With r2SCAN+rVV10, we obtain for Y3PTe2 (C2/m) a mean Bader charge (Y) of 1.70 e, a mean Bader charge (P) of -2.18 e and a mean Bader charge (Te) of -1.46 e.

With r2SCAN+rVV10, we obtain for Cs2At2Cl5 (C2/m) a formation energy of -1.3 eV per atom.

With r²SCAN, we obtain for Mg3NiAg2 (P4/mmm) a nearest neighbours (Mg–Ni) of 2.66 Å and a nearest neighbours (Mg–Ag) of 2.84 Å.

With r²SCAN, we obtain for LaMgAu4Sn2 (R-3m) an electrons per atom (filled shells, Sn 5s) of 1.6, a band centre from the Fermi level (filled shells, Sn 5s) of -7.61 eV, an electrons per atom (filled shells, Sn 5p) of 3.1 and a band centre from the Fermi level (filled shells, Sn 5p) of -3.35 eV.

Calculations on C8H7N3O3S (P-1) with r2SCAN+rVV10 yield a mean Bader charge (C) of 0.66 e, a mean Bader charge (H) of 0.08 e, a mean Bader charge (O) of -1.18 e, a mean Bader charge (N) of -0.93 e and a mean Bader charge (S) of 0.49 e.

Calculations on Li2LaNpF8 (I-4) with r²SCAN yield a magnetic moment of 0.0 μB per atom.

With r²SCAN, we obtain for CoRh3Ir12 (P4/mmm) a states at Fermi level with spin-orbit coupling of 0.88 per eV per atom and a cohesive energy with spin-orbit coupling of 6.08 eV/atom.

Calculations on Pd2CuAgAu4 (P4/mmm) with r²SCAN yield a permittivity at 633 nm (ε1) of -6.9 and a permittivity at 633 nm (ε2) of 13.

With r²SCAN, we obtain for ZrNb2Ru3 (Cmmm) a mean Bader charge (Zr) of 1.56 e, a mean Bader charge (Nb) of 1.11 e and a mean Bader charge (Ru) of -1.26 e.

Calculations on Sr4In3Sn (Pmm2) with r²SCAN yield a magnetic moment of 0.0 μB per atom.

With r2SCAN+rVV10, we obtain for Y8PTe4Se3 (R-3m) an absorption of a small sphere in water (400 to 700 nm) of 26 μm²/μm³ and an absorption of a small sphere in water (700 to 1350 nm) of 10 μm²/μm³.

Calculations on Sc2CoPdC (P4/mmm) with r²SCAN yield a field gradient Vzz (C) of -2.26 ×10²¹ V/m² and a field gradient's asymmetry (C) of 0.00.

With r²SCAN, we obtain for Ba6PdPtAg2 (P2_1/c) a resistivity times mean free path along worst axis of 65.9 ×10⁻¹⁶ Ω m².

Calculations on BaCu12Si6 (R-3m) with r²SCAN yield an electrons per atom (filled shells, Ba 5p) of 6.0, a band centre from the Fermi level (filled shells, Ba 5p) of -13.51 eV, an electrons per atom (filled shells, Cu 3d) of 9.7, a band centre from the Fermi level (filled shells, Cu 3d) of -3.76 eV, an electrons per atom (filled shells, Si 3p) of 3.5 and a band centre from the Fermi level (filled shells, Si 3p) of -3.99 eV.

Calculations on CaY2Zn9 (R-3m) with r²SCAN yield a states at the Fermi level per eV per atom of its element (Ca 3d) of 0.58, a states at the Fermi level per eV per atom of its element (Y 4d) of 1.30 and a states at the Fermi level per eV per atom of its element (Zn 3d) of 0.011.

With r2SCAN+rVV10, we obtain for La6GeSe4 (Cmcm) a nearest neighbours (La–Se) of 2.96 Å and a nearest neighbours (La–Ge) of 3.05 Å.

Calculations on double perovskite LiBa2OsO6 with HSE06 yield a calculated least direct gap of 1.13 eV.

With r²SCAN, we obtain for NbMoGe4 (C2/m) a formation energy of -0.2 eV per atom.

Calculations on magnesium telluride (MgTe) (R-3m) with r2SCAN+rVV10 yield a mean Bader basin volume (Mg) of 7.4 Å³ and a mean Bader basin volume (Te) of 58.7 Å³.

Calculations on Y2Mn2Ni15 (R-3m) with r²SCAN yield a mean Bader charge (Y) of 1.74 e, a mean Bader charge (Mn) of 0.59 e and a mean Bader charge (Ni) of -0.31 e.

Calculations on Y2CuIn3 (Cm) with r²SCAN yield a magnetisation of 0.047 T and a spin polarisation at Fermi level of 18 %.

With r²SCAN, we obtain for V4Si2CN (P-3m1) a permittivity at 633 nm (ε1) of -1.6 and a permittivity at 633 nm (ε2) of 19.

With r2SCAN+rVV10, we obtain for CuAsSe2 (Pnma) a hole density of states mass of 1.5 m_e, an effective density of valence states at 300 K of 4.4e+19 per cm³ and a distance to the next valence band of 0.00 eV.

Calculations on AgSeS (R3m) with r²SCAN yield a unscreened plasma energy of free electrons of 4.75 eV, a least unscreened plasma energy over polarisations of 4.56 eV, a lowest plasmon of 4.50 eV, a width of clear window above plasmon of 0.00 eV, a plasmonic quality −ε1/ε2 at 633 nm of 0.25 and a sunlight absorbed by an opaque piece of 50 %.

Calculations on SeAtCl (P1) with r2SCAN+rVV10 yield a mean Bader basin volume (Se) of 28.1 Å³, a mean Bader basin volume (At) of 46.4 Å³ and a mean Bader basin volume (Cl) of 32.0 Å³.

Calculations on K3NpCl7 (Cm) with r2SCAN+U yield a nearest neighbours (Np–Cl) of 2.66 Å and a nearest neighbours (K–Cl) of 3.06 Å.

Calculations on Cr2Al3 (P4_132) with r²SCAN yield a mean Bader basin volume (Cr) of 14.9 Å³ and a mean Bader basin volume (Al) of 14.2 Å³.

Calculations on Sr3BiFe2O9 (P-3m1) with HSE06 yield a sizes of the largest moments within atomic spheres (Fe) of 3.77 μB.

With r²SCAN, we obtain for UWB4 (Cmmm) a sizes of spin moments (with spin-orbit coupling, U) of 1.32 μB.

Calculations on Cs2NaVO4 (P21/m) with r²SCAN yield a gap slope with pressure of 17.1 meV/GPa, a calculated gap slope with log volume of -0.61 eV, a calculated least direct gap slope with log volume of -0.60 eV and a hydrostatic bulk modulus of 35.7 GPa.

Calculations on Pd3Pt2Al (Cmmm) with r²SCAN yield an elastic constant (C11) of 269 GPa, an elastic constant (C12) of 188 GPa, an elastic constant (C13) of 180 GPa, an elastic constant (C22) of 269 GPa, an elastic constant (C23) of 191 GPa and an elastic constant (C33) of 257 GPa.

Calculations on Ti3NiPt2 (Cmmm) with r²SCAN yield a volume of 15 Å³ per atom.